[HSE06] trigonal In₂Zn₂YLa (112̄0) surface in P3̄m1, #164, thickness t = 7.0 Å: work function = 3.83 eV
[rev-vdW-DF2] orthorhombic Ru₂Cr (100) surface in Pnma, #62, thickness t = 5.1 Å: work function = 4.90 eV
[PBEsol] VMo4Si3, (101) film, about 11 Å thick (on the ordered crystal's own axes), with Nb for the outermost Mo: work function = 4.08 eV
[HSE06+D3(BJ)] 2H-NbTe2 in P63/mmc, sheet, 2 layers: work function = 5.27 eV
[PBEsol] tetragonal Cu₃YSr₂O₆ (101) surface in P4/mmm, #123, thickness t = 10.7 Å: work function = 3.57 eV
[r2SCAN+SOC] orthorhombic AlGa₄La (110) surface in Cmcm, #63, thickness t = 8.6 Å: work function = 3.32 eV
[PBEsol] rhombohedral Cu₂NiPd (112̄0) surface in R3̄m, #166, thickness t = 5.2 Å: work function = 4.69 eV
[HSE06] Zr₆CO₂, slab cut parallel to the (101̄0) plane, thickness t ≈ 15 Å (ordered-cell indices), N substitution at the outermost O sites: work function = 3.05 eV
[r2SCAN+SOC] Sc2TeS in P63/mmc, (11-20) surface, 5.7 Å film: work function = 3.24 eV
[PBEsol] monoclinic Pt₂CoRh₆ (100) surface in C2/m, #12, thickness t = 5.4 Å: work function = 4.93 eV
[PBEsol] hexagonal ZnCuHf (112̄0) surface in P6̄m2, #187, thickness t = 10.7 Å: work function = 4.56 eV
[rVV10] TaMoS4 in Pmma, sheet, 1 layer: work function = 6.08 eV
[GAM] rhombohedral GaCu₂PdSc₄ (101̄0) surface in R3̄m, #166, thickness t = 4.0 Å: work function = 3.14 eV
[r²SCAN] hexagonal In₃CuCa₃Si₂ (101̄0) surface in P6̄2m, #189, thickness t = 6.2 Å: work function = 3.49 eV
[r2SCAN+rVV10] monoclinic Ni₃W₄ (010) surface in Cm, #8, thickness t = 6.6 Å (remark: doubtful: the cell's symmetry or starting geometry may have kept it from a lower structure): work function = 4.40 eV
[LDA] CrGa2Sb2 in Ibam, (010) surface, 17.5 Å film: work function = 4.53 eV